At the HSEsol level, a (001)-oriented AgBS$_2$ surface (space group C2/c, #15) (4.6 Å thick film) shows an E$_{vac}$ − E$_{VBM}$ of 6.8 eV. At the PBEsol level, a (100)-oriented TlLi$_2$AsS$_4$ surface (space group I$\bar{4}$2m, #121) (9.9 Å thick film) shows an E$_{vac}$ − E$_{VBM}$ of 6.0 eV. According to PBEsol, the (11-20) surface of KBiS2 (space group P-3m1) (8.1 Å film) has an E$_{vac}$ − E$_{VBM}$ of 4.6 eV. At the HSE12 level, a (001)-oriented ZnTlCl$_3$ surface (space group C2/m, #12) (4.9 Å thick film) shows an E$_{vac}$ − E$_{VBM}$ of 8.1 eV.